{"compound": "dried a-SiO₂ substrate with strained Si exposed at the surface and free OH at 1.4 groups/nm²", "system": "reaction PH2(tBu) → C4H10P* + H* (by P-H scission, with the H going to the surface's O, opening one of the surface's Si-O bonds; PH2(tBu) = (tert-butyl)phosphine), 1.45 nm² surface unit cell", "method": "r2SCAN+rVV10", "remark": "one patch of a glass that a learned potential made; the slab has a lower form", "partial charge of the reacting O atom at the transition state from Bader analysis [e]": -1.54, "partial charge of the reacting Si atom at the transition state from Bader analysis [e]": 3.18, "partial charge of the reacting P atom at the transition state from Bader analysis [e]": 0.83, "partial charge of the reacting H atom at the transition state from Bader analysis [e]": 0.04}